Calculated properties

Task: estimate the PBEsol result for monoclinic Mg2Zn2CdSe4Te (Cm).
Answer: E_form -0.75 eV atom⁻¹

Q: What does HISS give for the (100) surface of Ti4Fe (I4/m) (3.5 Å film)?
A: The density of electronic states g(E) within roughly 0.2 eV on either side of the Fermi level is 0.783 states/eV per atom.

Q: What does OFR2 give for a neutral N vacancy in TaVN (P3m1) (27-atom cell)?
A: The density of electronic states g(E) within roughly 0.4 eV on either side of the Fermi level is 0.624 states/eV per atom.

Task: estimate the MACE-MPA-0 (machine-learned potential) result for monoclinic In2GaTe3(100) (C2/m) (12.8 Å thick layer).
Answer: surface energy σ 0.14 J/m2

Q: What does PBEsol give for the Ge_Sb defect (next to 3 Pt) in hexagonal Ba2PtCuSb2 (P-6m2) (site fraction 1/8)?
A: The substitutional energy is 0.50 eV.

Task: estimate the r2SCAN result for the V_As⁰ defect (8-fold site) in tetragonal Ba2La4As3N2 (I4/mmm) (33 atoms/cell).
Answer: density of electronic states g(E) within roughly 0.4 eV on either side of the Fermi level 0.329 states/eV per atom

Q: What does AM05 give for the V_I⁰ defect (next to 2 Ga, 3 K and 1 Na) in monoclinic K2NaGaI4 (P2/m) (32 atoms/cell)?
A: The total magnetization of the cell is 1 Bohr magnetons and the maximum spin magnetic moment on a single atom is 0.132 Bohr magnetons.

Q: What does PBEsol+SOC give for tetragonal MgEr2(001) (I4/mmm) (6.6 Å thick layer)?
A: The work function is 2.96 eV.

Q: What does PBEsol give for monoclinic In3AlSb4(100) (C2/m) (14.0 Å thick layer) (remark: doubtful: the cells may differ in a second way, such as a distortion that only some of them made, so their differences needn't come from the stated change)?
A: The work function is 4.03 eV.

Q: What does PBEsol give for monoclinic CaLa2Ni4Ga2(010) (C2/m) (6.2 Å thick layer)?
A: The density of electronic states g(E) within roughly 0.2 eV on either side of the Fermi level is 0.821 states/eV per atom.

Q: What does PBEsol+DMFT give for Fe2Rh4Pt3 (C2/m) (remark: not the ground state)?
A: The largest persistent d-electron local moment in the paramagnet is 2.563 Bohr magnetons and the largest unscreened (instantaneous) d-shell local moment is 2.821 Bohr magnetons.

Task: estimate the HISS result for the Ag_Al⁰ defect in rhombohedral Ag6Al (R-3) (28 atoms/cell).
Answer: density of electronic states g(E) within roughly 0.4 eV on either side of the Fermi level 0.228 states/eV per atom

Q: What does r2SCAN give for trigonal Nb2W4Mo3 (P-3m1)?
A: The a is 4.512 Å, the c-axis lattice parameter is 8.294 Å, the D_calc is 13.73 g/cm³, the average nearest-neighbor distance is 2.743 Å and the shortest interatomic contact is 2.721 Å.

Q: What does HSEsol+SOC give for orthorhombic InAl4P4As(010) (Imm2) (7.9 Å thick layer) (remark: doubtful: it includes the strain energy of another functional's geometry)?
A: The surface energy σ is 0.93 J/m2.

Task: estimate the MACE-MPA-0 (machine-learned potential) result for the Au_Rh defect (5-fold site) in tetragonal La2Rh3ZnSi4 (P-4m2) (site fraction 1/12).
Answer: substitutional energy 0.86 eV

Q: What does r2SCAN+D3(BJ)-ATM give for a nanosheet of MoSSe (remark: doubtful)?
A: The EA is 4.57 eV.

Task: estimate the HSE06 result for orthorhombic Ag2CdSnS4 (Pmn21).
Answer: theoretical widest gap in the density of states around EF 1.435 eV and theoretical HOMO-LUMO gap 1.435 eV

Task: estimate the PET-OMAD-S (machine-learned potential) result for the V_Pb⁰ defect (site 4 of 6) in monoclinic Pb3S2Se (Cm) (36-atom supercell, referenced to the pure elements) (remark: doubtful).
Answer: E_form 1.31 eV

Task: estimate the optB88-vdW result for trigonal La2Pt3NiIn2(11-20) (P3m1) (11.4 Å thick layer).
Answer: density of electronic states g(E) within roughly 0.2 eV on either side of the Fermi level 0.502 states/eV per atom

Task: estimate the r2SCAN+SOC result for Sr8Ag (I4/mmm) (remark: doubtful: it includes the strain energy of another functional's geometry).
Answer: E_form 0.04 eV atom⁻¹

Q: What does r2SCAN give for orthorhombic HfZrSn(001) (Pnma) (13.6 Å thick layer)?
A: The average nearest-neighbor distance is 2.968 Å, the distance between the top and bottom atomic planes of the slab is 12.17 Å and the shortest interatomic contact is 2.888 Å.

Task: estimate the PBEsol result for the Pd_Sc⁰ defect (8-fold site) in tetragonal Sc4PdGa3 (P4/mmm) (32-atom supercell, referenced to the pure elements).
Answer: E_form 0.19 eV

In the lab, Si0.5Ge0.5 (alloy, amorphous) shows an optical gap of 1.43 eV (film, hydrogenated a-Si,Ge:H, about 50 at.% Ge, magnetron sputtered, Tauc plot).
Task: estimate the HSEsol result for monoclinic SiGe (P21/m).
Answer: theoretical widest gap in the density of states around EF 0.978 eV and theoretical HOMO-LUMO gap 0.978 eV

Q: What does rev-vdW-DF2 give for the Au_Ir defect in tetragonal Mg4IrZn (I4/m) (site fraction 1/10) (remark: doubtful: it includes the strain energy of another functional's geometry)?
A: The substitutional energy is -0.05 eV.